DFT results

At the HSE06-D3//r2SCAN+rVV10 level, SrCp2 adsorbed on α-cristobalite SiO2(101) with 4.9 single silanols per nm² (coverage 0.61 per nm², intact) (remark: the same calculation in r2SCAN+rVV10 missed its lab check) shows an adsorption energy (negative if bound) of -1.70 eV. At the rev-vdW-DF2 level, H2 adsorbed on O-precovered Mo(321) with 10.8 O atoms per nm² (1.11 nm² cell) (remark: this method missed its lab check on clean surfaces) shows an adsorption energy (negative if bound) of -0.37 eV.